| crystal | symmetry | system | functional | remark | nuclear quadrupole coupling constant of ⁵⁵Mn [MHz] |
|---|---|---|---|---|---|
| diamond cubic Si | Fd-3m | pair made of a substitutional gold atom and a manganese interstitial defect, charge -1, spin 5/2, about C3v symmetry, nucleus: Mn with 9 Si at 2.50 to 2.76 Å and 1 Au at 2.52 Å, part of the defect and with the most spin | PBEsol on HSE06 geometries | not checked against measurements; not a gapped ground state in this method; sensitive to the k-mesh | -31.4 |
| tetragonal SrTiO3 | - | manganese on the titanium site, charge -1, spin 2, about C1 symmetry, nucleus: Mn with 6 O at 1.92 to 2.10 Å, part of the defect and with the most spin | r2SCAN on HSE06 geometries | not checked against measurements; some of the distortion may be the host's own | -50.1 |
| 3C-SiC | F-43m | manganese on the silicon site, 3C polytype, charge +1, spin 1, about Td symmetry, nucleus: Mn with 4 C at 1.92 Å, part of the defect and with the most spin | r2SCAN on HSE06 geometries | not checked against measurements; may be spin-contaminated | 0.00 |